First-principles data

When the band of the antisymmetric N-H stretch of hydrogen-bonded NH2 bonded to Si (one mode per cell) at the reacting site after the step N-H* + HfCl4 → N-HfCl3* + HCl on (10-10) surface of β-Si3N4 bearing 4.5 NH2 and 4.5 NH per square nanometer (simulation cell of 1.3 nm²) is calculated with rev-vdW-DF2 (remark: the product may have lower forms), the mean length of the stretching bonds is 1.025 Å.